Calculated properties

Nb3MoS5Se3 (P3m1) was studied in HSE06+D3(BJ), where its E_form equals -1.07 eV per atom.

CsCuClI (Cmcm) was studied in MACE-MPA-0 (machine-learned potential), where its E_form equals -1.15 eV per atom.

Within vdW-DF-cx, Sc3Ir2In3 (P-62m) (remark: doubtful: it includes the strain energy of another functional's geometry) is found to have an E_form of -0.69 eV per atom.

Within r2SCAN meta-GGA, TaSi5C6 (P3m1) is found to have an E_form of -0.21 eV per atom.

Within PET-OMAD-S (machine-learned potential), In3Ga3NAs5 (Pmm2) is found to have an E_form of -0.14 eV per atom.

Within PET-MAD-S 1.6+D3(BJ) (machine-learned potential), ZnGa2SnN4 (I-42m) is found to have an E_form of -0.43 eV per atom.

BiAsS3 (Pmn21) was studied in vdW-DF2, where its E_form equals -0.31 eV per atom.

Rh3Sn (P63/mmc) was studied in vdW-DF3-opt2 (remark: doubtful: it includes the strain energy of another functional's geometry), where its E_form equals -0.24 eV per atom.

Sc2GaC MAX phase was studied in r2SCAN+SOC, where its E_form equals -0.67 eV per atom.

MgSbTe2Br (C2/m) was studied in r2SCAN meta-GGA, where its E_form equals -0.76 eV per atom.

Hf2NSe (P63/mmc) was studied in SevenNet-0 (machine-learned potential), where its E_form equals -1.48 eV per atom.

Within AM05, CaYCu2Ga4 (Amm2) (remark: doubtful: it includes the strain energy of another functional's geometry) is found to have an E_form of -0.48 eV per atom.

Within HSE06 hybrid DFT, Ba3SnO (Imma) is found to have an E_form of -1.50 eV per atom.

Within PET-OMat-S (machine-learned potential), Ag4Al (Cmmm) is found to have an E_form of 0.03 eV per atom.

In6NP2As3 (P3m1) was studied in PET-OMat-S (machine-learned potential), where its E_form equals -0.08 eV per atom.

Hf2RuAl3 (R-3m) was studied in r2SCAN meta-GGA, where its E_form equals -0.64 eV per atom.

Within PET-OMat-S (machine-learned potential), Cd6S3Se2Te (P-4m2) is found to have an E_form of -0.59 eV per atom.

Ti3MoRu2 (Cmmm) was studied in PET-OMAD-S (machine-learned potential), where its E_form equals -0.52 eV per atom.

Sr2CuInO3Te (P4/nmm) was studied in r2SCAN meta-GGA, where its E_form equals -1.96 eV per atom.

Ga4BNP4 (R3m) was studied in r2SCAN meta-GGA, where its E_form equals -0.28 eV per atom.

potassium tetrafluoroaurate(III) (KAuF4) (I4/mcm) was studied in r2SCAN meta-GGA, where its E_form equals -1.97 eV per atom.

NbSn2 (I4/mmm) was studied in HSE06 hybrid DFT (remark: doubtful: it includes the strain energy of another functional's geometry), where its E_form equals -0.10 eV per atom.

Within rVV10, AlPSeS2 (C2/m) is found to have an E_form of -0.51 eV per atom.

Within PET-OMat-S+D3(BJ) (machine-learned potential), HfZr3Cl8 (R3m) is found to have an E_form of -1.93 eV per atom.

Within HSE06+D3(BJ), TiMo3S2Se6 (P3m1) is found to have an E_form of -0.91 eV per atom.

Pd2AgZn (P4/mmm) was studied in RPA@r2SCAN, where its E_form equals -0.40 eV per atom.

Within DFT (PBEsol), TmAgTe2 (P-421m) is found to have an E_form of -0.80 eV per atom.

Al5P3Sb2 (I-4m2) was studied in vdW-DF-C09, where its E_form equals -0.35 eV per atom.

InVO4 (Cmcm) was studied in DFT (PBEsol), where its E_form equals -2.12 eV per atom.

YVSe4 (I41/a) was studied in r2SCAN-L, where its E_form equals -1.07 eV per atom.

CaYIr4 (F-43m) was studied in PET-OMat-S (machine-learned potential), where its E_form equals -0.65 eV per atom.

Within vdW-DF3-opt2, Mg3Cd3S5Se (P3m1) (remark: doubtful: it includes the strain energy of another functional's geometry) is found to have an E_form of -1.09 eV per atom.